Simulation summary

Formula & Case & Functional & Remark & Result \\
\hline
cyclo[CH(O)CHCHCHCHCH] adsorbed on Ir(211) & - & RPBE//rev-vdW-DF2 & the same calculation in rev-vdW-DF2 missed its lab check & formation energy relative to H₂O(g), CH₄(g) and H₂(g) 7.08 eV \\
N_O in low-density a-InGaZnO₄ (4.75 g/cm³) & where the host O had bonds of 1.81 Å to Ga and 2.05 and 2.21 Å to In, Fermi level at the bottom of the conduction band, with respect to 1/2 N₂ and 1/2 O₂ & r2SCAN & a learned potential made the glass; not checked against measurements, and a related check on crystals missed; a single hole may be bound too weakly; one site in one model; may include the glass's own relaxation & E^f (q = 0) 4.44 eV \\
additional H2O unit in noncrystalline In₂O₃ (present as the molecule or as two hydroxyl species) & at a site beside a void where it rests at charge 0 as two hydroxyls, with O bonded to In at 2.19 Å, In at 2.20 Å, In at 2.62 Å, and O bonded to In at 2.21 Å, In at 2.23 Å, Fermi level at the conduction band minimum, against water vapour & r2SCAN & a learned potential made the glass; not checked against measurements, and a related check on crystals missed; without dispersion; one site in one model & E^f (q = 0) -1.35 eV \\
Co(0001) with adsorbed Co(CH₂CHCH₂) & - & RPBE//rev-vdW-DF2 & the same calculation in rev-vdW-DF2 missed its lab check & formation energy referenced to solid Co and gas-phase CH₄ and H₂ 4.31 eV \\
Ir(cyclo[CCHCHCHCH])(CO)2 adsorbed on Al/Ir-terminated IrAl(110) & - & rev-vdW-DF2 & this method missed its lab check & ΔE_form (ref. Ir(s), CH₄(g), H₂O(g), H₂(g)) 7.82 eV \\
F_O in amorphous Ga-Zn oxide (Ga:Zn = 1:5) & relative to half a molecule each of F₂ and O₂, electron chemical potential at the CBM, O site with original nearest neighbours Ga at 1.80, 1.82 Å and Zn at 1.96 Å & HISS & a learned potential made the glass; not checked against measurements; one site in one model; a lower form of another sort isn't counted & E^f (q = +1) 0.71 eV \\
Rh(211) with adsorbed BC & - & rev-vdW-DF2 & this method missed its lab check & formation energy relative to BH₃(g), CH₄(g) and H₂(g) -0.43 eV \\
CH₂NH₂/CoSi(100) with mixed Co/Si termination & - & optB88-vdW//rev-vdW-DF2 & the same calculation in rev-vdW-DF2 missed its lab check & formation energy relative to CH₄(g), NH₃(g) and H₂(g) 0.21 eV \\
BN(C(CH3)(NCH3))(CH3) adsorbed on Cu(111) & - & RPBE//rev-vdW-DF2 & the same calculation in rev-vdW-DF2 missed its lab check & formation energy w.r.t. BH₃(g) + NH₃(g) + CH₄(g) + H₂(g) 4.78 eV \\
Cu(CH₃) on the Al-terminated (001) surface of θ-phase CuAl₂ & - & rev-vdW-DF2 & this method missed its lab check & formation energy referenced to solid Cu and gas-phase CH₄ and H₂ 0.72 eV \\
nitrogen-on-oxygen substitutional defect in amorphous indium-gallium-zinc oxide (In:Ga:Zn molar ratio of 2:2:1) & on a threefold O site with In neighbors at 2.04, 2.06 and 2.07 Å in the pristine host, Fermi energy at the conduction band edge, with respect to ½N₂ and ½O₂ & r2SCAN & a learned potential made the glass; not checked against measurements, and a related check on crystals missed; a single hole may be bound too weakly; one site in one model & E^f (q = 0) 4.83 eV \\
Ru(cyclo[CCHCHCHCH])(C2H5)(CO)2 adsorbed on Ru(10-15) & - & optB88-vdW//rev-vdW-DF2 & the same calculation in rev-vdW-DF2 missed its lab check & ΔE_form (ref. Ru(s), CH₄(g), H₂O(g), H₂(g)) 6.90 eV \\